First-principles data

| formula | space group | method | formation energy [eV per atom] |
|---|---|---|---|
| Co1 S3 Tl1 U1 | Cmcm, orthorhombic | r²SCAN | -1.15 |